First-principles data

At the r²SCAN molecular dynamics level, the recoil ejection of Cl from the surface of Cu(100), with half a layer of Cl in fourfold hollows (c(2×2)) (outermost surface Cl, 4-fold coordinated to Cu, kicked straight out along the normal, lateral cell area 1.01 nm², 0 K) (remark: not checked against measurements) shows an outward kinetic energy left to the Cl once it has escaped (estimated after a recoil of 5.098 eV) of 1.54 eV.
According to r²SCAN molecular dynamics, the recoil ejection of Cl from the surface of HCl-modified H-Si(111) (originally one H on each top Si, 5.2 HCl/nm² added) (PKA: outermost Cl with 1 Cl–Si bond to the surface, direction: outward normal, cell: 1.15 nm², temperature: 0 K) (remark: not checked against measurements) has an outward kinetic energy left to the Cl once it has escaped (estimated after a recoil of 6.204 eV) of 0.54 eV and an outward kinetic energy left to the Cl once it has escaped (estimated after a recoil of 6.545 eV) of 1.03 eV.